When an O vacancy with added 2 Cl (charge 0; 1.9 Å into the amorphous InGaZnO4 from the interface; nearest its centre are Cl at 1.4 Å, Zn at 1.7 Å and Zn at 2.1 Å) in a stack of model 2 of an amorphous SiO2 film on amorphous InGaZnO4 is calculated with PBEsol on HSE06 geometries (remark: atoms' shifts narrowly missed their lab check; one small model of the interface; includes a wider rearrangement of the stack), the initial-state In 3d BE with the defect minus that without it, for one atom 2.9 Å from the defect center is 0.64 eV, the initial-state O 1s BE with the defect minus that without it, for one atom 3.3 Å from the defect center is 0.08 eV, the initial-state O 1s BE with the defect minus that without it, for one atom 3.4 Å from the defect center is 0.08 eV, the initial-state O 1s BE with the defect minus that without it, for one atom 3.9 Å from the defect center is -0.18 eV, the initial-state Si 2p BE with the defect minus that without it, for one atom 3.9 Å from the defect center is -0.04 eV and the initial-state O 1s BE with the defect minus that without it, for one atom 4.0 Å from the defect center is 0.14 eV.